DFT results

AlAs, Mo at an interstitial site by HSE06 hybrid DFT → nearest-neighbour Mo–Al distance, charge state +2 2.56 Å, nearest-neighbour Mo–Al distance, charge state +1 2.54 Å, nearest-neighbour Mo–Al distance, charge state 0 2.53 Å
zinc-blende AlP (F-43m), interstitial Mo by r2SCAN meta-GGA → nearest-neighbour Mo–Al distance, charge state +3 2.60 Å, nearest-neighbour Mo–Al distance, charge state +2 2.52 Å, nearest-neighbour Mo–Al distance, charge state +1 2.49 Å, nearest-neighbour Mo–Al distance, charge state 0 2.47 Å